Computed values

2H-MoTe₂ (P63/mmc) with a substitutional Ge_Te density of 5.4×10²⁰ cm⁻³ (2.08% of the Te sublattice), bulk layered material, ordered neutral dopants, lattice constants fixed at pristine r2SCAN+rVV10 values, SOC neglected
functional: TASK on r2SCAN+rVV10 geometries
remark: not checked against measurements
undoped-host energy of the K conduction-band valley measured from the conduction band minimum: 0.027 eV
variation with doping of E_c,K − E_CBM: 0.023 eV
K valley depth below the valence band maximum (undoped host): 0.040 eV
change on doping in the depth of the valence valley at K below the valence band edge: 0.005 eV